With PBEsol, we obtain for orthorhombic Co2Ga3Sn in No. 42 (remark: doubtful: the cell and its end members may not have kept one structure) a ΔE_mix vs. I4/mcm CoSn2 and I4/mcm CoGa2 of 40.94 meV atom⁻¹.